| crystal | symmetry | case | theory | lowest HSE06 optical phonon frequency at Γ (negative if imaginary) [cm⁻¹] | ω_max(Γ) (HSE06, no LO-TO splitting) [cm⁻¹] | minimum phonon frequency over cell-doubling q-points from HSE06 (negative values denote imaginary frequencies) [cm⁻¹] | frequency of the most unstable phonon mode in HSE06 (negative, or 0 if all modes are stable) [cm⁻¹] | highest phonon wavenumber from the HSE06 hybrid functional [cm⁻¹] | HSE06 mean phonon frequency ⟨ω⟩ [cm⁻¹] |
|---|---|---|---|---|---|---|---|---|---|
| orthorhombic ZnBeO2 | Pna21, #33 | - | harmonic phonons in HSE06 (as a correction to r²SCAN's) | 130 | 822 | 100 | 0 | 918 | 465 |
| MgSnO3 | R3c | element: O | harmonic phonons in HSE06 (as a correction to r²SCAN's) | 195 | 715 | 120 | 0 | 733 | 387 |
| Na4Mn5O12 | C2 | element: O | harmonic phonons in HSE06 (as a correction to r²SCAN's, with PBEsol+U's Born charges) | 99 | 715 | 34 | 0 | 736 | 392 |
| monoclinic ordered Mg0.2Zn0.8O | C2/m, #12 | element: O | harmonic phonons in HSE06 (as a correction to r²SCAN's) | 128 | 540 | 85 | 0 | 597 | 297 |